First-principles data

free-standing (11-20) film of 4 cation layers cut from hexagonal (P-3m1) La2O3, orientation given in the axes of a 3.9 × 3.9 × 6.1 Å cell, both faces clean by one-shot HSE06 on r²SCAN+rVV10 orbitals and geometries (remark: this method missed its lab check; the k-mesh can miss a band edge) -> bulk-referenced ionization potential (average of the two surfaces) 5.01 eV
tungsten cluster containing 6 atoms, supported on copper(100), unreacted with the surface by PBEsol (remark: the same calculation in r2SCAN+rVV10 missed its lab check; rests on an intact structure that is metastable against reacting with the surface) -> energy of the heaped or upright form less the flat-lying form 0.22 eV
isolated neutral Zr–Pt atom pair, lowest electronic state found, head-on collision, vs. center-of-mass energy by scalar-relativistic Hartree-Fock (remark: not checked against measurements) -> minimum interatomic separation R_min in a collision at 300 eV 0.956 Å, minimum interatomic separation R_min in a collision at 1000 eV 0.721 Å, minimum interatomic separation R_min in a collision at 3000 eV 0.527 Å
the aqueous cleavage of the Si-O bond of SiF3-OGe(OH)3 (a cluster model of SiGe's oxide) by H3PO4, 3 further explicit waters, etchant at 1 mol/L, associative path by ωB97M-V/SMD//B3LYP-D4 (remark: this method missed its lab check; the change with temperature is unreliable) -> activation free energy at 80 °C (largest rise from the reactants or any earlier minimum) 50.3 kJ mol⁻¹, log10 of the Eyring rate constant per bond (s⁻¹) at 80 °C and 1 M etchant 5.4, activation free energy at 160 °C (largest rise from the reactants or any earlier minimum) 70.0 kJ mol⁻¹, log10 of the Eyring rate constant per bond (s⁻¹) at 160 °C and 1 M etchant 4.5
bare TiN(100), bis(ethylbenzene)molybdenum adsorbed on a full inhibitor layer of ethanol (bound by EtOH → C2H5O* + ½ H2; 6.7 per nm²), 1.78 nm² cell by optB88-vdW//r²SCAN+rVV10 (remark: not checked against measurements; its electronic state is in doubt) -> energy of molecular adsorption, with negative values meaning bound -0.89 eV
the reaction AlH(CH3)2* + TiI4* → AlH(CH3)2I* + TiI3* on Al-terminated Al3Ti(110) by harmonic transition-state theory on optB88-vdW//rev-vdW-DF2 (remark: the same calculation in rev-vdW-DF2 missed its lab check on barriers; a bond is so stretched that an adsorbate may be little more than its pieces) -> log10 of the reverse reaction rate per site in s⁻¹ at unit coverages and 300 °C 10.2
solid-to-gas transition 2 VF5 → V2F10, chain structure, space group Pnma, 8 formula units per primitive cell by PBE0-D4//rev-vdW-DF2 (remark: the same calculation in rev-vdW-DF2 missed its lab check on differences between like compounds) -> static sublimation energy without vibrational contributions 62.4 kJ mol⁻¹, estimated sublimation enthalpy ΔH_sub at 298 K (static ΔE_sub − 2RT) 57.5 kJ mol⁻¹
methylated amorphous SiO2 with 2.8 Si-CH3/nm² and 1.4 OH/nm² (model of SiOCH), reaction Ru(tmm)(CO)3 → Ru(tmm)(CO)2* + CO (Ru(tmm)(CO)3 = tricarbonyl(trimethylenemethane)ruthenium) at a full inhibitor layer of bis(dimethylamino)dimethylsilane (bound by SiMe2(NMe2)2 + H* → SiC4H12N* + C2H7N; 0.7 per nm²), 1.45 nm² supercell, gas pressure 10 Pa by transition-state theory on ωB97M-V//r²SCAN+rVV10 (remark: not checked against measurements; from a constrained structure, not a true saddle; one patch of a glass that a learned potential made; the constraint may raise the top; the slab may have a lower form; with estimated vibrations) -> log₁₀ of the net reaction rate per surface site (s⁻¹) at 150 °C, side reactions ignored -25.4, log₁₀ of the net reaction rate per surface site (s⁻¹) at 250 °C, side reactions ignored -20.7, log₁₀ of the net reaction rate per surface site (s⁻¹) at 350 °C, side reactions ignored -17.4
Si(100)(2×1) with 0.5 ML OH and 0.5 ML H paired on each dimer, with OH confined to one side of the row, C atom (in a molecule with no bond to the surface; bonded to 3 H and Si; one of 3 alike) of intact adsorbed SiMe3(NMe2), 0.85 nm⁻² coverage by PBEsol ΔSCF on r²SCAN+rVV10 geometries (remark: its lab check passed, but had no case like this) -> EB(C 1s) (adsorbate-free surface E_vac = 0, calibrated to one experimental line) 289.17 eV
c-boron nitride, copper substitutional on boron, charge -2, atom: N with 3 B at 1.48 Å and 1 Cu at 1.83 Å, 1.8 Å from the defect by PBEsol ΔSCF on r²SCAN geometries (remark: such values missed their lab check) -> N 1s binding energy shift with respect to the pristine bulk -2.73 eV
aqueous-phase conversion of Ti(OH)3(OHf(OH)3) and H3PO4 into P(O)(OH)2(OHf(OH)3) and Ti(OH)4, undissociated species, c = 1 mol/L, pure H2O as implicit solvent only by ωB97M-V/SMD//B3LYP-D4 (remark: checked against only a few measurements) -> Gibbs free energy of reaction at 25 °C -11.7 kJ mol⁻¹, ΔE_rxn (electronic) -6.9 kJ mol⁻¹
gaseous BF2I, name: difluoroiodoborane by binary-encounter-Bethe (BEB) theory on Hartree-Fock orbitals with an ωB97M-V threshold (remark: not checked against measurements) -> electron-impact total ionization cross section (TICS) at 100 eV 7.60 Å², electron-impact total ionization cross section (TICS) at 200 eV 6.18 Å², electron-impact total ionization cross section (TICS) at 500 eV 3.74 Å², electron-impact total ionization cross section (TICS) at 1000 eV 2.31 Å²
one Kr atom on free-standing pristine graphene by rev-vdW-DF2 on r²SCAN+rVV10 geometries (remark: r2SCAN+rVV10 missed its lab check on the few such cases measured; bonds of the sheet break open; partly strain, at r2SCAN+rVV10's lattice constant) -> saddle-point energy for passage through the sheet, referenced to the gas phase 18.55 eV, translocation barrier measured from the physisorption minimum 18.67 eV
B-N hydrolysis step in acidic wet etching of SiBN (modeled by the B(OH)2-NHSiH3 cluster) with aqueous H3O⁺, extra explicit waters: 3, etchant: 1 M, mechanism: associative by LC-ωPBE-D3(BJ)/SMD//B3LYP-D4 (remark: this method missed its lab check; the change with temperature is unreliable) -> log10 of the Eyring rate constant per bond (s⁻¹) at 80 °C and 1 M etchant 3.2, log10 of the Eyring rate constant per bond (s⁻¹) at 160 °C and 1 M etchant 3.4
CH3N(CH3)CH2CH2NCH2 adsorbed on Si-terminated CoSi2(111) by detailed balance with unit sticking on optB88-vdW//rev-vdW-DF2 (remark: the same calculation in rev-vdW-DF2 missed its lab check on binding energies) -> base-10 logarithm of the desorption rate constant in s⁻¹ at 200 °C 0.0, base-10 logarithm of the desorption rate constant in s⁻¹ at 300 °C 3.5, base-10 logarithm of the desorption rate constant in s⁻¹ at 400 °C 6.0
alpha-Al2O3 (No. 167), Ni at an interstitial site (Ni_i), charge state +2, 2 unpaired electrons, free-carrier scattering neglected, defect concentration 1 × 10²⁰ cm⁻³ by r²SCAN + T-matrix and Boltzmann transport (remark: this method missed its lab check on dopants that give free carriers; the defect's scattering is probably a little low; leaves out scattering by the defect's spin or reorientation) -> average inverse relaxation time for phonon-defect scattering at 2 THz 1.1 ns⁻¹, average inverse relaxation time for phonon-defect scattering at 3 THz 6.0 ns⁻¹, average inverse relaxation time for phonon-defect scattering at 4 THz 22 ns⁻¹, average inverse relaxation time for phonon-defect scattering at 6 THz 240 ns⁻¹, average inverse relaxation time for phonon-defect scattering at 8 THz 180 ns⁻¹, average inverse relaxation time for phonon-defect scattering at 12 THz 190 ns⁻¹